Calculations on SrCa₃Sn₂ (No. 26) with HSE06 with spin–orbit coupling yield a thermoelectric power of the undoped crystal parallel to the c axis at 300 K of 715 μV/K, a thermoelectric power of the undoped crystal parallel to the c axis at 600 K of 340 μV/K and a thermoelectric power of the undoped crystal parallel to the c axis at 900 K of 190 μV/K.
With r2SCAN with spin–orbit coupling, we obtain for CsAu3S2 (P-3m1) an undoped a-axis Seebeck coefficient at 900 K of -184 μV/K and a thermoelectric power of the undoped crystal parallel to the c axis at 900 K of -607 μV/K.
Calculations on HoCuPb (No. 186) with HSE06 hybrid DFT yield an undoped a-axis Seebeck coefficient at 300 K of -10 μV/K, an undoped a-axis Seebeck coefficient at 600 K of -19 μV/K, an undoped a-axis Seebeck coefficient at 900 K of -26 μV/K, a thermoelectric power of the undoped crystal parallel to the c axis at 300 K of -11 μV/K, a thermoelectric power of the undoped crystal parallel to the c axis at 600 K of -21 μV/K and a thermoelectric power of the undoped crystal parallel to the c axis at 900 K of -28 μV/K.
With HSE06 with spin–orbit coupling, we obtain for CuHg₂AlSe₄ (No. 82) an undoped a-axis Seebeck coefficient at 600 K of -527 μV/K, an undoped a-axis Seebeck coefficient at 900 K of -341 μV/K, a thermoelectric power of the undoped crystal parallel to the c axis at 600 K of -507 μV/K and a thermoelectric power of the undoped crystal parallel to the c axis at 900 K of -327 μV/K.